Calculated properties

| formula | case | method | remark | ¹H isotropic hyperfine parameter a [MHz] | smallest-magnitude eigenvalue of the ¹H hyperfine matrix [MHz] | intermediate-magnitude principal value of the ¹H hyperfine tensor [MHz] | largest-magnitude eigenvalue of the ¹H hyperfine matrix [MHz] |
|---|---|---|---|---|---|---|---|
| amorphous oxide of Ga and Zn in the atomic ratio 5:1 | H atom (neighbours Ga at 1.59 Å (which has 4 O); nearest O at 2.53 and 2.57 Å) at an O vacancy with one H 2.3 Å away (charge 0; as H on metal; the missing O was bonded to 3 Ga; the metals nearest to the vacant site are Ga at 1.6 Å, Ga at 1.7 Å, Ga at 1.9 Å, Zn at 3.2 Å and Ga at 3.3 Å) | r2SCAN meta-GGA | not checked against measurements; a learned potential made the glass; this form is never the stable one in HSE06 | 17.5 | 15.4 | 15.4 | 21.7 |
| amorphous InGaZnO4 of low density (4.75 g/cm³) | H atom (neighbours Ga at 1.61 Å (which has 3 O), Ga at 1.91 Å (4 O); nearest O at 2.31 and 2.47 Å) at an O vacancy with one H 4.1 Å away (charge 0; as H on metal; the missing O was bonded to 1 In and 2 Ga; the metals nearest to the vacant site are In at 1.7 Å, Ga at 2.3 Å, Zn at 2.3 Å, Zn at 3.8 Å and Ga at 3.8 Å) | LAK on r2SCAN geometries | not checked against measurements; a learned potential made the glass; this form is never the stable one in HSE06 | 11.7 | 10.2 | 11.2 | 13.6 |
| amorphous oxide of In and Zn in the atomic ratio 1:5 | H atom (neighbours Zn at 1.69 Å (which has 3 O), Zn at 1.74 Å (3 O), Zn at 1.75 Å (3 O); nearest O at 2.36 and 2.52 Å) at an O vacancy with one H 3.3 Å away (charge 0; as H on metal; the missing O was bonded to 4 Zn; the metals nearest to the vacant site are In at 1.8 Å, Zn at 2.0 Å, Zn at 2.1 Å, In at 2.5 Å and Zn at 3.4 Å) | r2SCAN meta-GGA | not checked against measurements; a learned potential made the glass; it may ionize in a larger cell; this form is never the stable one in HSE06 | 3.3 | 2.4 | 2.6 | 5.0 |